First-principles data

Compound	Symmetry	Case	Theory	Remark	A_iso(⁶⁹Ga) [MHz]	Anisotropic part (A∥ − a_iso)/2 of the ⁶⁹Ga hyperfine interaction [MHz]
zinc-blende GaP	F-43m	Tc on Ga's site, charge -1, spin 1/2, about C3v symmetry, nucleus: Ga with 4 P at 2.34 to 2.37 Å, 3.93 Å from the atom with the most spin, mean of 3 alike	HSE	the isotropic part lacks core polarization	242	7.17
wurtzite GaN	-	manganese–cadmium defect pair (MnGa–CdGa), charge 0, spin 3/2, about Cs symmetry, nucleus: Ga with 4 N at 1.93 to 2.00 Å, 3.17 Å from the atom with the most spin	r2SCAN on HSE06 geometries	the isotropic part lacks core polarization; in a test radical the isotropic part was over 25% off the all-electron value	18.9	0.93
β-Ga2O3	-	lithium–lithium defect pair (Li_i–Li_Ga), charge 0, spin 1/2, on the Ga site with 4 O at a mean 1.84 Å, about C1 symmetry, nucleus: Ga with 6 O at 1.93 to 2.06 Å, 2.0 Å from the atom with the most spin	r2SCAN on HSE06 geometries	a lower, rearranged state exists; the isotropic part lacks core polarization; in a test radical the isotropic part was over 25% off the all-electron value	-63.6	0.32
zinc-blende GaAs	F-43m	Pt on Ga's site, charge -2, spin 1/2, about Cs symmetry, nucleus: Ga with 4 As at 2.42 to 2.47 Å, 3.89 Å from the atom with the most spin	PBEsol on HSE06 geometries	the isotropic part lacks core polarization	105	3.88
InGaZnO4	P2/m	Sn on Ga's site next to Zn on Ga's site, Ga and Zn ordered in rows, charge +1, spin 1/2, about C1 symmetry, nucleus: Ga with 5 O at 1.85 to 2.15 Å, 1.94 Å from the atom with the most spin	DD-PBE0 on HSE06 geometries	the isotropic part lacks core polarization	-70.2	-0.97
rutile (TiO2)	-	vacancy–gallium defect pair (VO–GaTi), charge +2, spin 1/2, about C1 symmetry, nucleus: Ga with 5 O at 1.84 to 2.02 Å, part of the defect, 2.02 Å from the atom with the most spin	DD-PBE0 on HSE06 geometries	the isotropic part lacks core polarization	-59.5	-1.68
α-Al2O3	-	oxygen–gallium defect pair (O_i–Ga_Al), charge +1, spin 1/2, about C1 symmetry, nucleus: Ga with 5 O at 1.82 to 2.07 Å, part of the defect, 2.5 Å from the atom with the most spin	HSE	the isotropic part lacks core polarization	-11.0	-0.74